First-principles data

Compound  Space group  Case  Theory  Remark  Result
a-Al2O3 with an OH site density of 7.2 sites/nm²  -  reaction AlMe3 → AlMe2* + Me* (AlMe3 = trimethylaluminium), slab cell with a surface area of 1.11 nm²  r²SCAN+rVV10  this method missed its lab check on barriers; includes a surface proton's move; one patch of a glass that a learned potential made; other bonds change too; the slab has a lower form  E_TS − E_IS, with the adsorbed state as initial state (IS) 0.60 eV
HfO2/SiO2 dielectric stack on the (001) surface of Si0.75Ge0.25 constrained in plane to the Si lattice constant  -  Si atom (bonded to 1 O at 1.67 Å, 2 Si at 2.38 to 2.50 Å and 1 Ge at 2.46 Å; 1.3 Å from the defect's centre; 0.2 Å into the Si0.75Ge0.25 from the Si0.75Ge0.25/SiO2 interface at the channel's upper face) at an O vacancy (charge 0; at the Si0.75Ge0.25/SiO2 interface at the channel's upper face) in a stack  r²SCAN ΔSCF on HSE06 geometries  atoms' shifts narrowly missed their lab check; one small model of the interface; the alloy is an ordered stand-in; the frozen core made Si's shifts 12% too large in test molecules  Si 2p binding energy minus its average over interior sites of the Si0.75Ge0.25 without the defect 1.30 eV
electron-induced heterolytic dissociation GeCl3(NH2) → GeCl3⁻ + NH2⁺ in the gas phase  -  -  B2GP-PLYP-D3(BJ)//ωB97X-D3(BJ)  not checked against measurements  0 K thermochemical threshold energy 10.82 eV
Cu  Fm-3m, #225  step kink (step edge ∥ [011]) on the (100) surface, from the unreconstructed (11 -2 1) vicinal surface, kink spacing 7.6 Å, terrace width 9.3 Å  r²SCAN+rVV10 on rescaled PBEsol geometries  this method missed its lab check; not converged with the slab's thickness or the k-mesh  kink formation energy E_k 135 meV; mean thermal kink spacing x_0 (independent-kink estimate, 25 °C) 24 nm; mean thermal kink spacing x_0 (independent-kink estimate, 200 °C) 3.7 nm; mean thermal kink spacing x_0 (independent-kink estimate, 400 °C) 1.5 nm